formula & space group & case & theory & remark & E$_{vac}$ − E$_{F}$ [eV] \\
\hline
intermetallic MgLa$_{2}$Zn & Fm-3m & (110) surface, film 5.4 angstroms in thickness & DFT (PBEsol) & - & 3.17 \\
Y3Zn2Ga & - & (110) film, about 8 Å thick, with Al for the outermost Ga & mBEEF & - & 3.79 \\
TiHfS$_{2}$Se$_{2}$ & P2/m & nanosheet, 2L & rev-vdW-DF2 & - & 5.72 \\
Ta5Pd & P4/mmm & (110) surface, 9.3 Å film & r2SCAN+rVV10 & - & 4.74 \\
Sc8FeCu2 & C2/m & (110) surface, 8.9 Å film & DFT (PBEsol) & - & 3.26 \\
Fe3Pt2Ni & P4/mmm & (110) surface, 7.5 Å film & HSE06 hybrid DFT & doubtful & 4.66 \\
YRh2GaSi & P4/nmm & (100) surface, 8.1 Å film & BEEF-vdW & - & 4.23 \\
caesium hexachlororuthenate(IV) & Fm-3m & (110) surface, film 14.3 angstroms in thickness & DFT (PBEsol) & - & 5.66 \\
intermetallic YRu$_{2}$ & P6$_{3}$/mmc & (10-10) surface, film 4.5 angstroms in thickness & r2SCAN meta-GGA & - & 3.06 \\
intermetallic Ta$_{5}$Ru & P4/mmm & (110) surface, film 9.1 angstroms in thickness & r2SCAN meta-GGA & - & 4.68 \\
intermetallic ScZr$_{8}$ & - & (10-10)-cut slab, ~7 Å slab cut parallel to {11-20} of the hexagonal parent structure, with Ta occupying the outermost Zr sites & WC & - & 4.68 \\
Pt2CuZn & R-3m & (11-20) surface, 5.5 Å film & r2SCAN meta-GGA & - & 4.72 \\
intermetallic Sc$_{2}$PdCu$_{2}$ & - & (110)-cut slab, film thickness ~12 Å, plane indexed on the ordered lattice, Ni replacing the outermost Cu atoms & DFT (PBEsol) & - & 3.58 \\
CoNi2InSb & P-6m2 & (11-20) surface, 6.2 Å film & HSE06 hybrid DFT & - & 4.41 \\
intermetallic YZnGa$_{3}$ & I4mm & (100) surface, film 12.5 angstroms in thickness & r2SCAN+SOC & - & 4.12 \\
intermetallic Co$_{5}$Pd$_{3}$ & P3m1 & (11-20) surface, film 6.5 angstroms in thickness & BEEF-vdW & - & 4.77 \\
hafnium zirconium niobium nitride (HfZrNb$_{2}$N$_{4}$) & P3m1 & (11-20) surface, film 6.1 angstroms in thickness & HSEsol & - & 3.88 \\
intermetallic La$_{2}$Sc & - & (110)-cut slab, thickness ~10 Å, Y replacing the outermost La atoms & HISS & - & 2.75 \\
Zr$_{4}$HfC$_{4}$N & I4/mmm & (110) surface, film 9.3 angstroms in thickness & HISS & - & 3.53 \\
intermetallic SrNi$_{4}$Ga$_{2}$ & I4/mcm & (101) surface, film 5.2 angstroms in thickness & r2SCAN+rVV10 & - & 3.24 \\
intermetallic Rh$_{2}$Pt & P-3m1 & (0001) surface, film 19.9 angstroms in thickness & DFT (PBEsol) & - & 5.37 \\
intermetallic FeCo$_{3}$Ni$_{8}$ & P-31m & (10-10) surface, film 3.7 angstroms in thickness & HSE06 hybrid DFT & doubtful: the cells may be in different spin or electronic states, so their differences needn't come from the stated change & 4.18 \\
dimanganese arsenide & - & (110)-cut slab, thickness ~8 Å, Cu replacing the outermost Mn atoms & HISS & doubtful & 4.68 \\
La3Cu2Zn7 & C2/m & (100) surface, 8.8 Å film & DFT (PBEsol) & - & 3.24 \\
Zr2TiIr2In3 & Amm2 & (010) surface, 19.3 Å film & r2SCAN+SOC & - & 3.86 \\
intermetallic NbMo$_{6}$ & R-3m & (10-11) surface, film 7.6 angstroms in thickness & r2SCAN meta-GGA & - & 4.02 \\
zirconium carbide (Zr$_{3}$C) & R-3m & (11-20) surface, film 9.7 angstroms in thickness & GAM & - & 3.10 \\
titanium tantalum silicide (TiTaSi) & - & (100)-cut slab, film thickness ~11 Å, plane indexed on the ordered lattice, Nb replacing the outermost Ti atoms & DFT (PBEsol) & - & 4.34 \\
intermetallic TiW$_{2}$ & I4/mmm & (001) surface, film 19.0 angstroms in thickness & DFT (PBEsol) & - & 4.19 \\
YHfNi2Al4 & Amm2 & (010) surface, 8.1 Å film & HSE06 hybrid DFT & - & 4.15 \\
Ti5Ru6Sb & Immm & (001) surface, 13.0 Å film & DFT (PBEsol) & - & 4.70 \\
Y5NiAu4 & P4/mmm & (110) surface, 7.5 Å film & HISS & - & 3.28 \\